DFT results

At the PBEsol level, the neutral H self-interstitial in monoclinic AgHS [C2/m, No. 12] (24-atom supercell, elemental reference states) shows an E_form of 1.40 eV.
According to PET-OMAD-S (machine-learned potential), a neutral Zr vacancy in monoclinic Mg2ZrRh [C2/m, No. 12] (32-atom supercell, elemental reference states) has an E_form of 1.96 eV.
According to HSE06, a neutral S vacancy in a sheet of MnS2 (36-atom cell, Mn-rich) (remark: doubtful: it includes the strain energy of another functional's geometry) has an E_form of -0.40 eV.
According to r2SCAN, a neutral Ni-on-W antisite in WRhPtNi [I-4m2] (32-atom cell, from the pure elements) has an E_form of 0.91 eV.